Simulation summary

Calculations on Ca on Ir's site in Ir [Fm-3m] with r²SCAN yield a Bader charge on Ca of 1.21 e, a Ca site moment, m(Ca) of 0 μ_B, a defect relaxation volume of 5.8 Å3 and a d_min(Ca-Ir) of 2.77 Å. With r2SCAN+rVV10, we obtain for single Ca atom on unsupported 1H-phase WSe2 monolayer with one substitutional O at an upper-face Se site (deposited from above, final relaxed position) a Bader charge of Ca of 1.24 e, a d_min(Ca–O) of 2.15 Å, a d_min(Ca–Se) of 3.04 Å and a d_min(Ca–W) of 3.34 Å. Calculations on an extra Ca atom in amorphous La2Si2O7 (charge +2, mean over cells) with r²SCAN (remark: a learned potential made the glass) yield a Bader charge of calcium (Ca) at the saddle point of the diffusion hop of 1.60 e, a transition-state total magnetic moment for migration of 0.0 μ_B, a dNN(Ca) at the migration transition state of 2.28 Å and a transition-state strain energy of the glass matrix for migration of 2.76 eV. With r²SCAN, we obtain for vacancy-assisted calcium migration in hexagonal Re [P6_3/mmc] (on the Re sublattice, in a pair with one Re vacancy) a QTAIM (Bader) net atomic charge of Ca at the saddle point of 1.15 e, a μ(Ca) at the transition state of 0 μ_B, a saddle-point relaxation volume of 4.9 Å3 and a closest Ca-Re contact in the saddle-point configuration of 2.72 Å.